Crystal	Space group	System	Method	Remark	Result
reaction Rh(CH2CHCCH2)(Cp)* → Rh(Cp)* + CH2CHCCH2* on Rh(111)	-	-	optB88-vdW//rev-vdW-DF2	this method puts whole depositions too far uphill	reaction energy with each species adsorbed separately 0.06 eV
hexagonal silicon carbide (SiC)	P63mc	copper replacing silicon at the carbon-core 30° Shockley partial basal dislocation, 4H polytype, Burgers vector 1/3⟨1-100⟩, line along ⟨11-20⟩, glide plane (0001), core structure: glide set, with its core atoms paired along the line, one defect per 12.3 Å of line	HSE06 on r²SCAN geometries	not checked against measurements	thermodynamically stable defect charge state at the core, midgap Fermi level -1 e; most stable charge state in the bulk with the Fermi level at mid-gap -1 e; ε(0/-1) − E_VBM,bulk at the core 1.12 eV; Fermi level above the bulk VBM at which the defect in the bulk changes between charge states +1 and 0 0.05 eV; Fermi level above the bulk VBM at which the defect in the bulk changes between charge states 0 and -1 1.23 eV; Fermi level above the bulk VBM at which the defect in the bulk changes between charge states -1 and -2 1.87 eV
NH3* + Br* → NH2* + HBr* on the Si-terminated TiSi(210) surface (b < c < a)	-	-	r²SCAN+rVV10//rev-vdW-DF2	the same calculation in rev-vdW-DF2 missed its lab check	activation energy relative to the separately adsorbed reactants 1.90 eV
a parallel bilayer of InSe sliding from AbbA BccB to AbbA CaaC stacking	-	at -2% biaxial strain, sites lettered from the bottom, anions in capitals	r²SCAN+rVV10	not checked against measurements	shear domain wall energy (Frenkel-Kontorova model) 0.632 eV/nm; formation energy of a tensile domain wall within the FK model 1.089 eV/nm; tensile domain wall width (Frenkel-Kontorova model) 6.63 nm
gas-phase dissociation GaH3(OMe2)⁺ → GaH2(OMe2) + H⁺	-	-	ωB97M-V//ωB97X-D3(BJ)	not checked against measurements	D(0 K) 8.05 eV
NO adsorption on Ru/Si-terminated CsCl-type RuSi(110)	-	-	r²SCAN+rVV10//rev-vdW-DF2	the same calculation in rev-vdW-DF2 missed its lab check	binding energy to the surface (negative if bound) -1.92 eV; reaction energy to form it from the gases NH3, H2O and H2 2.54 eV
a 2-atom Ag cluster on TiN(111), with a full layer of F in the places of the next N	-	lowest heaped or upright form	r²SCAN+rVV10	an idealized termination	shortest Ag-Ag bond length in the cluster 2.52 angstrom; d_min to surface F 2.53 angstrom; Bader net charge on the supported cluster (positive = electron-deficient) 0.05 e; ms of the cluster (Hirshfeld, net) 0.0 μ_B; energy to detach the cluster from the support with its shape held frozen (positive if bound) 0.36 eV
sinoite (disilicon dinitride oxide)	-	complex of Al incorporated on the Si sublattice and an O-site vacancy, charge -1, atom: N with 2 Si at 1.69 Å and 1 Al at 1.85 Å, 1.9 Å from the defect	DFT (r2SCAN)	the vacancy's electrons may be shared out unevenly	ground-state Bader charge of N -2.31 e; change in N Bader charge relative to the perfect crystal 0.00 e
In-Ga-Zn oxide (amorphous, 3:2:1 metal atomic ratio)	-	O atom (bonded to 2 In, 1 Ga and 1 Zn; 2.60 Å from the defect) at an O vacancy holding one H (charge -1; as H on metal; the missing O was bonded to 3 In and 1 Ga; nearest metals Ga at 1.6 Å, In at 1.7 Å, In at 2.3 Å, In at 2.5 Å and Ga at 3.7 Å)	DFT (r2SCAN)	such values missed their lab check; a learned potential made the glass; it may ionize in a larger cell; metals trap two of the electrons, and in HSE06 such forms are almost never as stable as charge +1	¹⁷O quadrupole coupling C_Q (eQV_zz/h) -3.40 MHz; electric field gradient asymmetry parameter 0.60
amorphous In-Zn-O with In:Zn = 5:1	-	In atom (bonded to 5 O; to 6 O without the defect; 2.62 Å from the defect) at an O vacancy holding two H (charge 0; as two H on metals; the missing O was bonded to 4 In and 1 Zn; nearest metals Zn at 1.7 Å, In at 2.4 Å, In at 2.6 Å, In at 2.7 Å and In at 2.7 Å)	HSE06 on r²SCAN geometries	such values missed their lab check, which had only other elements; a learned potential made the glass	C_Q(¹¹⁵In) -175 MHz
isolated Sr atom on unsupported graphene with a tetravacancy centred on one C site, its three neighbours also missing	-	-	r²SCAN+rVV10	this method missed its lab check	E_sheet + E_free atom − E_sheet+atom at the most stable site 4.39 eV; penetration transition-state energy vs. free atom -2.38 eV; energy change on moving one Sr atom from the bulk to its most stable site -2.41 eV; energy relative to bulk Sr at the transition state for passing through -0.40 eV; energy at the most stable site relative to an adatom on the pristine sheet -3.14 eV; transition-state energy of through-layer migration, adatom on the pristine layer as reference -1.13 eV
gaseous germanium tetrafluoride (GeF4)	-	F atom (bonded to Ge; one of 4 alike), isolated molecule	r²SCAN+rVV10	-	fluorine–germanium bond length 1.69 angstrom